{"formula": "Pt3Se4Te2", "sg": "P3m1", "case": "nanosheet, 2-layer stack", "xc": "vdW-DF-cx", "density of states within about 0.2 eV of the Fermi energy [states/eV per atom]": 0.302}
{"formula": "TaTi2C3", "sg": "Immm", "case": "(010) surface, 8.8 Å slab", "xc": "DFT (PBEsol)", "density of states within about 0.2 eV of the Fermi energy [states/eV per atom]": 0.237}
{"formula": "CuSnO2", "sg": "P4mm", "xc": "DFT (LDA)", "density of states within about 0.2 eV of the Fermi energy [states/eV per atom]": 0.481, "average vF [10⁵ m/s]": 3.131}
{"formula": "rutile VO2", "sg": "P42/mnm", "case": "(001) surface, 7.0 Å film", "xc": "DFT (PBE)", "density of states within about 0.2 eV of the Fermi energy [states/eV per atom]": 0.429, "spin polarization P close to the Fermi level [%]": 96.29, "largest atomic spin magnetic moment [μ_B]": 0.958}
{"formula": "Al", "case": "(111)-cut slab, thickness of about 12 Å, with substitution of the outermost Al by Sn", "xc": "DFT (LDA)", "remark": "doubtful: the k-mesh, or the interpolation on it, may be too coarse", "density of states within about 0.2 eV of the Fermi energy [states/eV per atom]": 0.422}
{"formula": "K2Ge2CS", "sg": "P3m1", "case": "(11-20) surface, 5.2 Å slab", "xc": "PBE+D3(BJ)", "density of states within about 0.2 eV of the Fermi energy [states/eV per atom]": 0.215}
{"formula": "ScNbS4", "sg": "P2/m", "xc": "PBE+D3(BJ)", "density of states within about 0.2 eV of the Fermi energy [states/eV per atom]": 0.133}
{"formula": "face-centered cubic Ru", "case": "(110) surface, 9.3 Å slab", "xc": "optB86b-vdW", "density of states within about 0.2 eV of the Fermi energy [states/eV per atom]": 1.357}
{"formula": "FeS", "sg": "P4/nmm", "case": "nanosheet, 4-layer stack", "xc": "PBE+D3(BJ)", "remark": "doubtful", "density of states within about 0.2 eV of the Fermi energy [states/eV per atom]": 0.517}
{"formula": "GaAlAsBi", "sg": "R3m", "xc": "DFT (PBE)", "density of states within about 0.2 eV of the Fermi energy [states/eV per atom]": 0.094}
{"formula": "C40 NbSi2", "sg": "P6222", "case": "(0001) surface, 6.6 Å film", "xc": "DFT (PBEsol)", "density of states within about 0.2 eV of the Fermi energy [states/eV per atom]": 0.886}
{"formula": "TaTiS2Se2", "sg": "C2/m", "xc": "DFT (LDA)", "density of states within about 0.2 eV of the Fermi energy [states/eV per atom]": 0.434}
{"formula": "HfMoN2", "sg": "P-6m2", "case": "(11-20) surface, 4.4 Å slab", "xc": "DFT (PBEsol)", "density of states within about 0.2 eV of the Fermi energy [states/eV per atom]": 0.681}
{"formula": "AlCu", "sg": "R-3m", "case": "(10-10) surface, 4.0 Å film", "xc": "DFT (PBEsol)", "density of states within about 0.2 eV of the Fermi energy [states/eV per atom]": 0.457}
{"formula": "WMoN2", "sg": "P3m1", "xc": "DFT (PBE)", "density of states within about 0.2 eV of the Fermi energy [states/eV per atom]": 0.678}
{"formula": "Sb2Te3", "sg": "Immm", "case": "(010) surface, 12.5 Å slab", "xc": "DFT (PBEsol)", "remark": "doubtful", "density of states within about 0.2 eV of the Fermi energy [states/eV per atom]": 0.506}
{"formula": "WMo", "sg": "Cmmm", "case": "(010) surface, 4.5 Å slab", "xc": "PBE+rVV10L", "remark": "doubtful", "density of states within about 0.2 eV of the Fermi energy [states/eV per atom]": 1.210}
{"formula": "Fe2AsI", "sg": "P4mm", "case": "nanosheet, 3-layer stack", "xc": "rev-vdW-DF2", "density of states within about 0.2 eV of the Fermi energy [states/eV per atom]": 0.650, "spin polarization P close to the Fermi level [%]": 1.32, "largest atomic spin magnetic moment [μ_B]": 2.361}
{"formula": "CoPd", "sg": "P-3m1", "case": "(10-10) surface, 4.5 Å slab", "xc": "vdW-DF2", "density of states within about 0.2 eV of the Fermi energy [states/eV per atom]": 1.136, "spin polarization P close to the Fermi level [%]": -71.08, "largest atomic spin magnetic moment [μ_B]": 1.907}
{"formula": "MnFePdSi", "sg": "F-43m", "xc": "RPBE", "density of states within about 0.2 eV of the Fermi energy [states/eV per atom]": 0.368, "average vF [10⁵ m/s]": 4.585, "spin polarization P close to the Fermi level [%]": 70.25, "largest atomic spin magnetic moment [μ_B]": 3.323}
{"formula": "Hf2Ni2Al", "sg": "P4/mbm", "case": "(100) surface, 7.0 Å film", "xc": "DFT (LDA)", "density of states within about 0.2 eV of the Fermi energy [states/eV per atom]": 0.812}
{"formula": "GeSi4C", "sg": "P3m1", "case": "(11-20) surface, 7.2 Å slab", "xc": "DFT (LDA)", "density of states within about 0.2 eV of the Fermi energy [states/eV per atom]": 0.236}
{"formula": "costibite CoSbS", "sg": "Pmn2_1", "xc": "DFT (r2SCAN)", "density of states within about 0.2 eV of the Fermi energy [states/eV per atom]": 0.095}
{"formula": "MnCoPdNi", "sg": "Pmm2", "case": "(110) surface, 4.2 Å film", "xc": "revPBE", "density of states within about 0.2 eV of the Fermi energy [states/eV per atom]": 1.040, "spin polarization P close to the Fermi level [%]": -65.61, "largest atomic spin magnetic moment [μ_B]": 3.938}